We ran PBEsol on rescaled r2SCAN geometries on the pair of off-center substitutional F atoms on Ru sites in Ru (P6$_{3}$/mmc) (96-site supercell, F pair at 2.22 Å on lattice sites 2.65 Å apart, no neighbours of the host in common, 2 Ru neighbours per F) (remark: the same calculation in r2SCAN missed its lab check on indium's pairs in Cu and Ag; may include binding to the vacancy beside F) and found that its binding energy E$_{b}$ (positive values indicate an attractive interaction) is 1.520 eV.

When interstitial N paired with Cl substituting for Mo in Mo (Im$\bar{3}$m) (108-site supercell, pair distance 2.78 Å, no shared host neighbors, N coordinated to 5 Mo) is calculated with PBEsol on rescaled r2SCAN geometries (remark: not checked against measurements; the interaction reaches far, so further shells and periodic images may matter), the binding energy E$_{b}$ (positive values indicate an attractive interaction) is 0.710 eV.

We ran r²SCAN on the Ta-S complex formed by replacing two Cu atoms with one Ta and one S in Cu (Fm$\bar{3}$m) (supercell of 108 sites, pair distance 4.56 Å, ideal sites 4.37 Å apart, 2 shared host neighbours) (remark: this method missed its lab check on indium's pairs in Cu and Ag; the interaction reaches far, so further shells and periodic images may matter) and found that its binding energy E$_{b}$ (positive values indicate an attractive interaction) is 0.058 eV.